| crystal | symmetry | case | method | remark | result |
|---|---|---|---|---|---|
| monoclinic hafnium oxide | P2₁/c | Zr–In defect pair (Zr_Hf–In_Hf), charge +1, spin 1, about C1 symmetry, nucleus: O with 2 Hf at 2.07 to 2.11 Å and 1 O at 2.32 Å, 2.98 Å from the atom with the most spin | r²SCAN on HSE06 geometries | in a test radical the isotropic part was over 25% off the all-electron value | ¹⁷O A_iso -39.2 MHz; A_dip(¹⁷O) (A∥ = A_iso + 2A_dip) -43.7 MHz |
| α-Al2O3 | R-3c | Hf on Al's site next to Si on Al's site, charge -1, spin 1/2, about C3 symmetry, nucleus: O with 3 Al at 1.85 to 1.95 Å and 1 Si at 1.87 Å, 1.87 Å from the atom with the most spin, mean of 3 alike | PBEsol on HSE06 geometries | this charge is never the stable one | ¹⁷O A_iso -87.2 MHz; A_dip(¹⁷O) (A∥ = A_iso + 2A_dip) -10.8 MHz; oxygen-17 quadrupole coupling constant (QCC) 1.84 MHz; Voronoi spin population of the atom 0.081 electrons |
| monoclinic zirconia | P2₁/c | Pb incorporated on the Zr sublattice, charge -1, spin 1/2, about C1 symmetry, nucleus: O with 2 Zr at 2.00 to 2.10 Å and 1 Pb at 2.19 Å, 2.19 Å from the atom with the most spin | r²SCAN on HSE06 geometries | this charge is never the stable one; in a test radical the isotropic part was over 25% off the all-electron value | ¹⁷O A_iso -61.5 MHz; A_dip(¹⁷O) (A∥ = A_iso + 2A_dip) -14.7 MHz |
| β-gallium oxide | C2/m | Zn–N defect pair (Zn_Ga–N_O), charge +2, spin 1, on the Ga site with 4 O at a mean 1.84 Å and the O site with 3 Ga at a mean 1.91 Å, about C1 symmetry, nucleus: O with 3 Ga at 1.85 to 1.94 Å, 2.68 Å from the atom with the most spin | r²SCAN on HSE06 geometries | the ground state is unsure; in a test radical the isotropic part was over 25% off the all-electron value | ¹⁷O A_iso -5.00 MHz; A_dip(¹⁷O) (A∥ = A_iso + 2A_dip) -2.82 MHz |